First-principles data

Task: estimate the HSE06 result for N substituting for Se (N(Se)) in 2H-tungsten diselenide (total magnetic moment 1 μB for q = 0 and 0 μB for q = -1) (remark: such values missed their lab check).
Answer: structural relaxation energy of the q = 0 state from the atomic positions of the q = -1 state 0.03 eV, HR factor, q = 0, starting at the q = -1 geometry 1.4, effective phonon frequency ħΩ for charge state 0 in the 0/-1 configuration coordinate diagram 19 meV, structural relaxation energy of the q = -1 state from the atomic positions of the q = 0 state 0.03 eV, HR factor, q = -1, starting at the q = 0 geometry 1.5 and effective phonon frequency ħΩ for charge state -1 in the 0/-1 configuration coordinate diagram 19 meV

Task: estimate the HISS result for Na on Zn's site next to a vacancy of O in wurtzite ZnO (space group P63mc) (net spin 1 μB at charge 0 and 0 μB at charge -1) (remark: one charge is never the lowest (negative U); such values missed their lab check).
Answer: structural relaxation energy of the q = 0 state from the atomic positions of the q = -1 state 1.29 eV, HR factor, q = 0, starting at the q = -1 geometry 73, effective phonon frequency ħΩ for charge state 0 in the 0/-1 configuration coordinate diagram 16 meV, structural relaxation energy of the q = -1 state from the atomic positions of the q = 0 state 1.17 eV, HR factor, q = -1, starting at the q = 0 geometry 49 and effective phonon frequency ħΩ for charge state -1 in the 0/-1 configuration coordinate diagram 21 meV

Q: What does HISS give for a B vacancy (V(B)) in h-boron nitride (spin-polarized, total moment 1 μB at charge state -2 and 0 μB at charge state -3, not the lowest-energy structure but a metastable one at charge state -2) (remark: an unsure charge correction; such values missed their lab check)?
A: The structural relaxation energy of the q = -2 state from the atomic positions of the q = -3 state is 1.63 eV and the structural relaxation energy of the q = -3 state from the atomic positions of the q = -2 state is 0.70 eV.

Task: estimate the HISS result for Mo substituting for Al (Mo(Al)) in wurtzite aluminum nitride (space group P6_3mc) (total magnetic moment 2 μB for q = +1 and 1 μB for q = 0) (remark: the spin is unsure; such values missed their lab check).
Answer: structural relaxation energy of the q = +1 state from the atomic positions of the q = 0 state 0.80 eV, HR factor, q = +1, starting at the q = 0 geometry 16, effective phonon frequency ħΩ for charge state +1 in the +1/0 configuration coordinate diagram 41 meV, structural relaxation energy of the q = 0 state from the atomic positions of the q = +1 state 0.80 eV, HR factor, q = 0, starting at the q = +1 geometry 16 and effective phonon frequency ħΩ for charge state 0 in the +1/0 configuration coordinate diagram 41 meV

Task: estimate the r2SCAN result for a H–F defect pair (H(i)–F(O)) in α-aluminium oxide (spin-polarized, total moment 0 μB at charge state +2 and 1 μB at charge state +1, not the lowest-energy structure but a metastable one at charge state +2) (remark: one charge is never the lowest (negative U); the pair isn't bound at some charges; such values missed their lab check).
Answer: structural relaxation energy of the q = +2 state from the atomic positions of the q = +1 state 4.20 eV

Q: What does DD-r2SCAN give for Au substituting for Hf (Au(Hf)) in ordered Hf0.5Zr0.5O2 (space group Pc) (total magnetic moment 0 μB for q = -3 and 1 μB for q = -4) (remark: it has rearranged away from the named sites; one charge is never the lowest (negative U); from an extrapolated curve; such values missed their lab check)?
A: The structural relaxation energy of the q = -4 state from the atomic positions of the q = -3 state is 1.67 eV and the HR factor, q = -4, starting at the q = -3 geometry is 79.

Q: What does r2SCAN give for a S–Li defect pair (S(N)–Li(Ga)) in wurtzite gallium(III) nitride (total magnetic moment 2 μB for q = +1 and 1 μB for q = 0) (remark: one charge would lose its carrier to a band; from an extrapolated curve; such values missed their lab check)?
A: The structural relaxation energy of the q = +1 state from the atomic positions of the q = 0 state is 0.27 eV and the HR factor, q = +1, starting at the q = 0 geometry is 6.7.

Q: What does DD-r2SCAN give for a C interstitial (C(i)) in 3C-silicon carbide (total magnetic moment 1 μB for q = +1 and 2 μB for q = 0) (remark: a lower electronic state was found; the spin is unsure; such values missed their lab check)?
A: The structural relaxation energy of the q = +1 state from the atomic positions of the q = 0 state is 0.55 eV, the HR factor, q = +1, starting at the q = 0 geometry is 7.9, the effective phonon frequency ħΩ for charge state +1 in the +1/0 configuration coordinate diagram is 64 meV, the structural relaxation energy of the q = 0 state from the atomic positions of the q = +1 state is 0.56 eV, the HR factor, q = 0, starting at the q = +1 geometry is 8.0 and the effective phonon frequency ħΩ for charge state 0 in the +1/0 configuration coordinate diagram is 65 meV.

Task: estimate the HISS result for a F–F defect pair (F(i)–F(O)) in IGZO (space group P2/m) (ordered-cation cell, O site, neighbours 2 Ga + 2 Zn, d_avg = 1.99 Å, M = 2 μB (q = +2), M = 1 μB (q = +1), metastable at q = +1) (remark: from an extrapolated curve; such values missed their lab check).
Answer: structural relaxation energy of the q = +2 state from the atomic positions of the q = +1 state 1.33 eV and HR factor, q = +2, starting at the q = +1 geometry 40

Q: What does DD-r2SCAN give for Fe on Hf's site in HfSiO4 (space group I41/amd) (net spin 6 μB at charge 0 and 5 μB at charge -1) (remark: the spin is unsure; from an extrapolated curve; such values missed their lab check)?
A: The structural relaxation energy of the q = 0 state from the atomic positions of the q = -1 state is 1.32 eV and the HR factor, q = 0, starting at the q = -1 geometry is 35.

Q: What does HSE06 give for Cr substituting for Ge (Cr(Ge)) in rutile germanium oxide (total magnetic moment 2 μB for q = 0 and 3 μB for q = -1) (remark: such values missed their lab check)?
A: The structural relaxation energy of the q = 0 state from the atomic positions of the q = -1 state is 0.86 eV, the HR factor, q = 0, starting at the q = -1 geometry is 11, the effective phonon frequency ħΩ for charge state 0 in the 0/-1 configuration coordinate diagram is 77 meV, the structural relaxation energy of the q = -1 state from the atomic positions of the q = 0 state is 0.88 eV, the HR factor, q = -1, starting at the q = 0 geometry is 11 and the effective phonon frequency ħΩ for charge state -1 in the 0/-1 configuration coordinate diagram is 77 meV.

Q: What does HISS give for Ru on In's site in bixbyite In2O3 (space group Ia-3) (on the In site with 6 O neighbours at a mean 2.18 Å, net spin 2 μB at charge +1 and 1 μB at charge 0) (remark: such values missed their lab check)?
A: The structural relaxation energy of the q = +1 state from the atomic positions of the q = 0 state is 0.85 eV, the HR factor, q = +1, starting at the q = 0 geometry is 15, the effective phonon frequency ħΩ for charge state +1 in the +1/0 configuration coordinate diagram is 51 meV, the structural relaxation energy of the q = 0 state from the atomic positions of the q = +1 state is 0.86 eV, the HR factor, q = 0, starting at the q = +1 geometry is 16 and the effective phonon frequency ħΩ for charge state 0 in the +1/0 configuration coordinate diagram is 48 meV.